Computed values

## a-SiO2 slab with 4.1 surface OH per nm², reaction C5H9O2* + H2O → tBuCOOH + OH* at a full inhibitor layer of pivalic acid (bound by tBuCOOH + OH* → C5H9O2* + H2O; 2.8 per nm²), 1.45 nm² periodic slab, gas held at 10 Pa
transition-state theory on HSE06-D3(BJ)//r²SCAN+rVV10 results
remark: r2SCAN+rVV10 missed its lab check on layers' densities and losses; one patch of a glass that a learned potential made; the slab has a lower form
Arrhenius activation energy for desorption of the gaseous product at 250 °C: 0.57 eV
log10[k_des(product) (s⁻¹)] at 250 °C: 11.2